Computed values

- a-Si3N4 surface bearing 4.3 NH2 groups and 4.3 NH groups per nm², tetrakis(dimethylamido)hafnium adsorbed on a full inhibitor layer of acetylacetone (enol) (bound by Hacac + NH2* → C5H7O2* + NH3; 3.4 per nm²), 1.16 nm² cell: rev-vdW-DF2//r²SCAN+rVV10 (remark: not checked against measurements; one patch of a glass that a learned potential made; the slab has a lower form) energy of molecular adsorption, with negative values meaning bound -0.85 eV